Computed values

compound, symmetry, system, method, remark, result
tetragonal IrAlO4, #109, at 10 GPa, hybrid DFT (HSE06), -, D(E) averaged from about 0.4 eV below to about 0.4 eV above E_F 0.153 states/eV per atom
tetragonal Ag12NiIn3, #123, uniaxial strain ε = +2.4% along [001], SOGGA11, -, D(E) averaged from about 0.4 eV below to about 0.4 eV above E_F 0.379 states/eV per atom
triclinic Zr3Au3Zn3Al2Ga, #2, at the lattice parameters of Ti3Au3Zn3Al2Ga, BEEF-vdW, -, D(E) averaged from about 0.4 eV below to about 0.4 eV above E_F 0.461 states/eV per atom
CaPdAgSn2, C2, -, optB88-vdW, -, D(E) averaged from about 0.4 eV below to about 0.4 eV above E_F 0.415 states/eV per atom
orthorhombic ordered Ta0.25Nb0.75S2, #44, at 1.5 GPa, GFN1-xTB (tight binding), -, D(E) averaged from about 0.4 eV below to about 0.4 eV above E_F 0.900 states/eV per atom
tetragonal Pt3AuPd2Cu6, #107, (100) in-plane biaxial strain of +3%, SG4, "doubtful: the average over energy may be far from the value at the Fermi level itself, and can even change the other way", D(E) averaged from about 0.4 eV below to about 0.4 eV above E_F 0.841 states/eV per atom
tetragonal pentaniobium trisilicide (Nb5Si3), #140, at 12 GPa, DFT (PBEsol), -, D(E) averaged from about 0.4 eV below to about 0.4 eV above E_F 0.409 states/eV per atom
trigonal Ga3Al5N7P, #156, -, DFT (r2SCAN), -, D(E) averaged from about 0.4 eV below to about 0.4 eV above E_F 0.056 states/eV per atom
orthorhombic TlInCuCl2Br2, #63, -, DFT (r2SCAN), -, D(E) averaged from about 0.4 eV below to about 0.4 eV above E_F 0.419 states/eV per atom
trigonal Ba3Fe2PbO9, #164, -, DFT (r2SCAN), -, D(E) averaged from about 0.4 eV below to about 0.4 eV above E_F 0.127 states/eV per atom; spin polarization near the Fermi level 59.35 %; largest single-site spin moment (m_max) 3.451 μ_B
tetragonal Ag2NiSnS4, #82, -, mBEEF, -, D(E) averaged from about 0.4 eV below to about 0.4 eV above E_F 0.364 states/eV per atom; largest single-site spin moment (m_max) 1.133 μ_B
monoclinic Ru2MoAl7Co, #8, -, PBEsol+SOC, -, D(E) averaged from about 0.4 eV below to about 0.4 eV above E_F 0.527 states/eV per atom; largest single-site spin moment (m_max) 1.145 μ_B; magnitude of the largest atomic orbital magnetic moment 0.090 μ_B
trigonal ordered NbS0.5Se0.5Te, #156, -, hybrid DFT (HSE06), -, D(E) averaged from about 0.4 eV below to about 0.4 eV above E_F 0.647 states/eV per atom
In2Al4N5Sb, P3m1, -, WC, -, D(E) averaged from about 0.4 eV below to about 0.4 eV above E_F 0.122 states/eV per atom
triclinic FeCoB2, #1, -, DFT (r2SCAN), doubtful, D(E) averaged from about 0.4 eV below to about 0.4 eV above E_F 0.500 states/eV per atom; spin polarization near the Fermi level -24.14 %; largest single-site spin moment (m_max) 1.248 μ_B
Ti3AlC2, P63/mmc, -3% biaxial strain in the (11-20) plane, DFT (PBEsol), -, D(E) averaged from about 0.4 eV below to about 0.4 eV above E_F 0.315 states/eV per atom; strain-induced change in total energy 28.16 meV atom⁻¹; mean in-plane stress σ_∥ (positive = tensile) -12.65 GPa